Calculated properties

formula	space group	system	theory	remark	γ_surf [J/m^2]
P2Zn(100) slab	Pna21, #33	film 18.4 angstroms in thickness	r2SCAN+D3(BJ)	-	0.80
Co4NiAl5	P4/mmm	(110) surface, 4.0 Å film	HSEsol	doubtful: it includes the strain energy of another functional's geometry	2.62
HfN(10-10) slab	P63/mmc, #194	film 10.8 angstroms in thickness	GGA-PBEsol	-	2.41
TeTi(110) slab	Pnma, #62	film 9.7 angstroms in thickness	r²SCAN	-	1.06